First-principles data

When Al on Ge's site next to S on Ge's site in diamond-cubic Ge in Fd-3m (net spin 1 μB at charge 0 and 0 μB at charge -1) is calculated with DD-r2SCAN (remark: it has rearranged away from the named sites; from an extrapolated curve; such values missed their lab check), the energy released on relaxing charge state 0 from the equilibrium geometry of charge state -1 to its own is 0.58 eV.
We ran HSE06 on the point defect Zn(Y) in cubic yttrium oxide (6-fold O-coordinated Y site, mean distance 2.28 Å, total magnetic moment 2 μB for q = +1 and 1 μB for q = 0) (remark: the same atoms are lower as another defect; such values missed their lab check) and found that its energy released on relaxing charge state +1 from the equilibrium geometry of charge state 0 to its own is 0.97 eV, its S_HR in charge state +1, from the geometry of charge state 0 is 27, its effective phonon energy ħΩ in charge state +1, along the +1/0 configuration coordinate is 30 meV, its energy released on relaxing charge state 0 from the equilibrium geometry of charge state +1 to its own is 1.20 eV, its S_HR in charge state 0, from the geometry of charge state +1 is 31 and its effective phonon energy ħΩ in charge state 0, along the +1/0 configuration coordinate is 33 meV.
We ran HSE06 on C(O)-F(O) in α-quartz silica in P3_221 (total magnetic moment 0 μB for q = +1 and 1 μB for q = 0) (remark: such values missed their lab check) and found that its energy released on relaxing charge state +1 from the equilibrium geometry of charge state 0 to its own is 1.07 eV, its S_HR in charge state +1, from the geometry of charge state 0 is 25, its effective phonon energy ħΩ in charge state +1, along the +1/0 configuration coordinate is 33 meV, its energy released on relaxing charge state 0 from the equilibrium geometry of charge state +1 to its own is 1.26 eV, its S_HR in charge state 0, from the geometry of charge state +1 is 27 and its effective phonon energy ħΩ in charge state 0, along the +1/0 configuration coordinate is 38 meV.
When Au(Si)-Cr(i) in diamond cubic silicon (total magnetic moment 3 μB for q = 0 and 4 μB for q = -1) is calculated with HSE06 (remark: such values missed their lab check), the energy released on relaxing charge state 0 from the equilibrium geometry of charge state -1 to its own is 0.11 eV, the S_HR in charge state 0, from the geometry of charge state -1 is 6.7, the effective phonon energy ħΩ in charge state 0, along the 0/-1 configuration coordinate is 16 meV, the energy released on relaxing charge state -1 from the equilibrium geometry of charge state 0 to its own is 0.09 eV, the S_HR in charge state -1, from the geometry of charge state 0 is 6.2 and the effective phonon energy ħΩ in charge state -1, along the 0/-1 configuration coordinate is 15 meV.